Computed values

According to DFT-r2SCAN, AgAlO2 [R3m, #160] (remark: has imaginary modes) has an ε∞ of 5.10, a refractive index n of 2.26, a birefringence of 0.136, a reflectance in the transparent region below the gap of 0.149, an electronic contribution to the polarizability of 5.91 Å³ per formula unit and a largest ωLO among the polar modes of 788 1/cm. According to DFT-HSE06, Cs2H4O20P6U3 [C2/m, #12] has an ε∞ of 2.73, a refractive index n of 1.65, a birefringence of 0.081, a reflectance in the transparent region below the gap of 0.060 and an electronic contribution to the polarizability of 48.1 Å³ per formula unit. At the DFT-HSE06 level, CaW2O6 [C2/m] shows an ε∞ of 4.59, a refractive index n of 2.14, a birefringence of 0.608, a reflectance in the transparent region below the gap of 0.132 and an electronic contribution to the polarizability of 15.5 Å³ per formula unit. At the DFT-HSE06 level, NbO4Ti [Cm, #8] shows an ε∞ of 7.34, a refractive index n of 2.71, a birefringence of 0.647, a reflectance in the transparent region below the gap of 0.212 and an electronic contribution to the polarizability of 10.9 Å³ per formula unit. At the DFT-HSE06 level, BaMgS2 [Pnma, #62] shows an ε∞ of 4.34, a refractive index n of 2.08, a birefringence of 0.022, a reflectance in the transparent region below the gap of 0.124 and an electronic contribution to the polarizability of 13.1 Å³ per formula unit. According to DFT-r2SCAN, Rb2KInF6 [P21/c] has an ε∞ of 2.03, an ionic part of the relative permittivity of 4.68, a refractive index n of 1.42, a birefringence of 0.002, a reflectance in the transparent region below the gap of 0.031 and an electronic contribution to the polarizability of 11.4 Å³ per formula unit. According to DFT-HSE06, Rb6HgSe4 [P63mc] has an ε∞ of 3.80, a refractive index n of 1.95, a birefringence of 0.022, a reflectance in the transparent region below the gap of 0.103 and an electronic contribution to the polarizability of 46.5 Å³ per formula unit. According to DFT-r2SCAN, Na2O7U2 [C2/m, #12] (remark: has imaginary modes) has an ε∞ of 4.03, a refractive index n of 2.01, a birefringence of 0.351, a reflectance in the transparent region below the gap of 0.112, an electronic contribution to the polarizability of 19.2 Å³ per formula unit and a largest ωLO among the polar modes of 886 1/cm. At the DFT-HSE06 level, Ge2HfO8Zr [I-4m2, #119] shows an ε∞ of 3.86, a refractive index n of 1.96, a birefringence of 0.097, a reflectance in the transparent region below the gap of 0.106 and an electronic contribution to the polarizability of 16.3 Å³ per formula unit. At the DFT-r2SCAN level, BaNd2PtO5 [P4/mbm] shows an ε∞ of 5.22, an ionic part of the relative permittivity of 18.8, a refractive index n of 2.28, a birefringence of 0.079, a reflectance in the transparent region below the gap of 0.153 and an electronic contribution to the polarizability of 19.0 Å³ per formula unit. At the DFT-HSE06 level, cubic InN shows an ε∞ of 7.97, a refractive index n of 2.82, a birefringence of 0.000, a reflectance in the transparent region below the gap of 0.227 and an electronic contribution to the polarizability of 5.21 Å³ per formula unit. Experiment gives InN (wurtzite, P63mc) a refractive index of 3.15 (at 650 nm, at band gap wavelength). Experiment gives InN (zincblende, F-43m) an electronic permittivity of 6.97 (film, 2.1e+19 carriers per cm³, 298 K, n-type, degenerate, spectroscopic ellipsometry). At the DFT-HSE06 level, Cu2O3 [Fdd2, #43] shows an ε∞ of 8.85, a refractive index n of 2.97, a birefringence of 0.719, a reflectance in the transparent region below the gap of 0.247 and an electronic contribution to the polarizability of 8.46 Å³ per formula unit.